Within HSE06, Zn2La2O5 (Pnma, no. 62) is found to have a high-frequency dielectric constant of 4.12, an optical refractive index of 2.03, an optical birefringence of 0.026, an optical reflectivity at photon energies below E_g of 0.115 and an optical polarizability of 15.2 Å³ per formula unit.

Within r2SCAN+U and HSE06, WYSr2O6 (C2/m, no. 12) is found to have a high-frequency dielectric constant of 4.24, an ionic permittivity of 22.0, an optical refractive index of 2.06, an optical birefringence of 0.059, an optical reflectivity at photon energies below E_g of 0.120 and an optical polarizability of 17.4 Å³ per formula unit.